Calculated properties

## tetragonal Ca-Pb-Sn compound Ca2Pb3Sn3 in P-4m2, biaxially strained by -0.75% in the (001) plane
PBEsol results
ΔE vs. the undeformed cell: 0.569 meV atom⁻¹
direction-averaged in-plane stress σip (positive for tension): -0.423 GPa

## In2GaSe2S, sheet, +0.75% uniaxial strain along a shortest lattice vector
CHGNet 0.3.0 (machine-learned potential) results
ΔE vs. the undeformed cell: 0.112 meV atom⁻¹
uniaxial stress as force per unit width (positive for tension): 0.106 N/m

## delafossite CuRhO2 in R-3m, +3.6% biaxial strain in the (0001) plane
PBE results
ΔE vs. the undeformed cell: 18.40 meV atom⁻¹
direction-averaged in-plane stress σip (positive for tension): 6.834 GPa

## monoclinic Ge2Si in C2/m, biaxially strained by +0.5% in the (010) plane
Tersoff (force field) results
ΔE vs. the undeformed cell: 0.627 meV atom⁻¹
direction-averaged in-plane stress σip (positive for tension): 0.909 GPa

## tetragonal Ti-Ni compound TiNi in P4/nmm, biaxially strained by +3% in the (001) plane
r2SCAN results
remark: doubtful: it includes the strain energy of another functional's geometry
ΔE vs. the undeformed cell: 7.528 meV atom⁻¹

## h-BN in P63/mmc, +1% uniaxial strain along [11-20]
LDA results
ΔE vs. the undeformed cell: 2.318 meV atom⁻¹
σ (uniaxial, tension positive): 8.640 GPa

## face-centered cubic Pt, biaxially strained by -1.5% in the (001) plane
MEAM (force field) results
ΔE vs. the undeformed cell: 5.867 meV atom⁻¹
direction-averaged in-plane stress σip (positive for tension): -4.342 GPa

## InGa3Al2As6 in P3m1, +1% biaxial strain in the (11-20) plane
PET-OMAD-S (machine-learned potential) results
ΔE vs. the undeformed cell: 1.836 meV atom⁻¹
direction-averaged in-plane stress σip (positive for tension): 1.241 GPa